r²SCAN+rVV10 gives orthorhombic Cd3Ba4Li2P6 (Cmcm, no. 63) an electron effective mass of 0.53 m_e.
DFT-r2SCAN gives tetragonal zinc fluoride an electron effective mass of 0.46 m_e.
DFT-r2SCAN gives rhombohedral tricalcium silicate an electron effective mass of 0.53 m_e.
r²SCAN+rVV10 gives BaSr5S6 (C2/m) an electron effective mass of 0.43 m_e.
r²SCAN+rVV10 gives monoclinic Pu2ScK3S6 (C2/m, no. 12) an electron effective mass of 37.00 m_e.
r²SCAN+rVV10 predicts that monoclinic Al2InSb3 (Cc, no. 9) has an electron effective mass of 0.22 m_e.
DFT-r2SCAN predicts that ScUS3 (Cmcm) has an electron effective mass of 2.30 m_e.
DFT-r2SCAN gives trigonal HfIn2F6 (P-3m1, no. 164) an electron effective mass of 0.66 m_e.
r²SCAN+rVV10 gives Sr4SnS5 (I4) an electron effective mass of 0.46 m_e.
DFT-r2SCAN predicts that beta-stannous pyrophosphate (P-1, no. 2) has an electron effective mass of 1.10 m_e.
DFT-r2SCAN gives Zn2MnN3 (Cmc21) an electron effective mass of 2.20 m_e.
DFT-r2SCAN predicts that rhombohedral Bi2CaO4 (R3m, no. 160) has an electron effective mass of 0.65 m_e.
r²SCAN+rVV10 gives monoclinic CdSr2BaBr8 (P2/m, no. 10) an electron effective mass of 0.56 m_e.
r²SCAN+rVV10 gives monoclinic VCsS2 (C2/c, no. 15) an electron effective mass of 1.70 m_e.
DFT-r2SCAN predicts that Sr6N3ClF2 (P-3m1) has an electron effective mass of 0.45 m_e.
DFT-r2SCAN gives tetragonal Pa2CdCeO8 (I-4m2, no. 119) an electron effective mass of 19.00 m_e.
DFT-r2SCAN predicts that orthorhombic Th2CuAcN4 (Cmcm, no. 63) has an electron effective mass of 1.30 m_e.
DFT-r2SCAN gives tetragonal PuBaO2N (P4/mmm, no. 123) an electron effective mass of 11.00 m_e.
DFT-r2SCAN gives tetragonal ZnRb2Cl2F2 (I4/mmm, no. 139) an electron effective mass of 0.50 m_e.
r²SCAN+U+rVV10 gives monoclinic VCoKCl6 (C2, no. 5) an electron effective mass of 12.00 m_e.
r²SCAN+U gives monoclinic CoCd2PbF8 (P2/m, no. 10) an electron effective mass of 1.10 m_e.
r²SCAN+rVV10 gives CsKCuBr4 (P21/m) an electron effective mass of 2.80 m_e.
r²SCAN+rVV10 predicts that monoclinic BiSm2Cs3Te6 (C2/m, no. 12) has an electron effective mass of 0.72 m_e.
r²SCAN+U+rVV10 predicts that monoclinic Mn2BiNaCl8 (P2/m, no. 10) has an electron effective mass of 0.81 m_e.
r²SCAN+rVV10 predicts that TlPb2Br5 (I4/mcm) has an electron effective mass of 0.71 m_e.
DFT-r2SCAN predicts that LiInSi2O6 (C2/c) has an electron effective mass of 0.48 m_e.
r²SCAN+rVV10 predicts that monoclinic TcTl2I4Cl2 (C2/m, no. 12) has an electron effective mass of 1.20 m_e.
r²SCAN+rVV10 predicts that monoclinic Ac2CeK3Se6 (C2/m, no. 12) has an electron effective mass of 23.00 m_e.
DFT-r2SCAN gives orthorhombic Cu2CaO4 (Pmna, no. 53) an electron effective mass of 1.60 m_e.
r²SCAN+U gives triclinic V7P6O24 (P-1, no. 2) an electron effective mass of 34.00 m_e.
r²SCAN+rVV10 gives Tl4HfS4 (P-1) an electron effective mass of 0.73 m_e.
r²SCAN+U+rVV10 predicts that monoclinic MoAgCsBr6 (C2, no. 5) has an electron effective mass of 7.40 m_e.